DFT results

Task: estimate the DFT-PBE result for hexagonal TaNbVN3 (P-6, no. 174) (-4.5% biaxial strain parallel to (0001), zero out-of-plane strain).
Answer: energy relative to the unstrained structure 105.4 meV/atom and mean biaxial stress (tension positive) -37.45 GPa

Task: estimate the DFT-PBE result for tetragonal ordered HgSe0.5Te0.5 (P-4m2, no. 115) (sheared by +1.8% between the [110] and [001] axes).
Answer: energy relative to the unstrained structure 0.586 meV/atom and σ_shear 0.321 GPa

Task: estimate the rigid-ion Morse (force field) result for tetragonal Zn3SiO5 (P4/nmm, no. 129) (+1% biaxial strain parallel to (001), zero out-of-plane strain).
Answer: energy relative to the unstrained structure 2.296 meV/atom and mean biaxial stress (tension positive) 3.454 GPa

Task: estimate the MACE-MPA-0 (machine-learned potential) result for monoclinic CdSnO3 (C2/m, no. 12) (biaxially strained by +1.6% in the (100) plane).
Answer: energy relative to the unstrained structure 2.754 meV/atom and mean biaxial stress (tension positive) 1.874 GPa